First-principles data

Ti2O3(11-20)/Te(10-10) interface | r²SCAN+rVV10 (remark: this method failed a lab check: work of separation) | work of separation: 0.65 J/m²
NiAl(110)/B-terminated ReB2(0001) (rhenium diboride type) | r²SCAN+rVV10 | work of separation: 2.80 J/m² | work of adhesion (at most twice the metal's surface energy): 2.80 J/m² | contact angle: 66 degrees | spacing: 1.63 Å
Ir(111)/CaZrO3(001) (orthorhombic perovskite type) | r²SCAN+rVV10 (remark: this method failed a lab check: a work of adhesion's change between two substrates) | work of separation: 1.57 J/m² | work of adhesion (at most twice the metal's surface energy): 1.57 J/m² | contact angle: 117 degrees
P-3m1 PtSe2(0001) on P-4m2 AlGaAs2(112) [zincblende (110)] | r²SCAN+rVV10 (remark: this method failed a lab check: work of separation) | work of separation: 0.27 J/m²
Ba2OTe(001)/Ag2BaSnSe4(001) interface | r²SCAN+rVV10 | work of separation: 0.38 J/m² | shortest distance across: 2.83 Å | interface dipole: -1.08 eV
Co(0001)/Ta2C(01−11) (anti-CdI2 type) | r²SCAN+rVV10 (remark: this method failed its lab check) | work of separation: 4.12 J/m² | work of adhesion (at most twice the metal's surface energy): 4.12 J/m² | contact angle: 52 degrees
bilayer CdCl2 | r²SCAN+rVV10 | work of separation: 0.184 J/m² | shear stiffness: 11.9 GPa/nm | gap between the layers' outermost nuclei: 2.970 Å
Fm-3m AcH2(110) on C2/m CuAl(001) | r²SCAN+rVV10 | work of separation: 2.52 J/m² | shortest distance across: 1.65 Å | contact potential: -2.71 eV
P63/mmc Ti3Al(0001) on P63/mmc Ti2AlC(0001) | r²SCAN+rVV10 | work of separation: 4.46 J/m² | shortest distance across: 2.69 Å | contact potential: -0.36 eV
ZrB12(100)/Ta(100) interface | r²SCAN+rVV10 | work of separation: 6.31 J/m² | shortest distance across: 2.16 Å | contact potential: 0.90 eV
VRh3(110)/Ta6S(10-1) interface | r²SCAN+rVV10 | work of separation: 4.79 J/m² | shortest distance across: 2.29 Å | contact potential: 0.42 eV
Au(001)/MoN(10−11) (δ-MoN type) | r²SCAN+rVV10 | work of separation: 2.41 J/m² | work of adhesion (at most twice the metal's surface energy): 2.41 J/m² | contact angle: 43 degrees | spacing: 2.15 Å
Rh(111)/Li3PO4(010) (lithiophosphate type) | r²SCAN+rVV10 (remark: this method failed a lab check: a work of adhesion's change between two substrates) | work of separation: 0.81 J/m² | work of adhesion (at most twice the metal's surface energy): 0.81 J/m² | contact angle: 134 degrees
BaAu2P4(011)/ZrSiO4(100) interface | r²SCAN+rVV10 | work of separation: 0.89 J/m² | shortest distance across: 2.64 Å | interface dipole: -0.24 eV
Pmmm KAuO2(010) on F-43m InP(100) | r²SCAN+rVV10 | work of separation: 0.62 J/m² | shortest distance across: 2.31 Å | interface dipole: -3.18 eV
TiN(100)/Tl2PtCl6(100) interface | r²SCAN+rVV10 (remark: this method failed a lab check: work of separation) | work of separation: 0.52 J/m²
SrS2(112)/NiCl2(0001) interface | r²SCAN+rVV10 | work of separation: 0.34 J/m² | shortest distance across: 3.17 Å | interface dipole: -1.04 eV
ScB2(10-11)/Ru7B3(10-10) interface | r²SCAN+rVV10 | work of separation: 4.33 J/m² | shortest distance across: 1.80 Å | contact potential: -0.99 eV
CdTe(100)/AuBr(001) interface | r²SCAN+rVV10 | work of separation: 0.19 J/m² | shortest distance across: 3.42 Å | interface dipole: 0.20 eV
CaCN2(01-12)/YCrO3(100) interface | r²SCAN+rVV10 | work of separation: 1.45 J/m² | shortest distance across: 2.27 Å | interface dipole: -0.51 eV
LaCuO3(01-12)/WO3(001) interface | r²SCAN+rVV10 (remark: this method failed a lab check: work of separation) | work of separation: 0.83 J/m²
hexagonal Si3N4(11-20)/InGaO3(0001) interface | r²SCAN+rVV10 | work of separation: 1.58 J/m² | shortest distance across: 1.63 Å | interface dipole: 1.37 eV
Ru(0001)/HfN(001) (rock salt type) | r²SCAN+rVV10 | work of separation: 3.87 J/m² | work of adhesion (at most twice the metal's surface energy): 3.87 J/m² | contact angle: 79 degrees | spacing: 2.33 Å
TbMg(110)/cubic LaAlO3(110) interface | r²SCAN+rVV10 (remark: this method failed a lab check: work of separation) | work of separation: 2.60 J/m²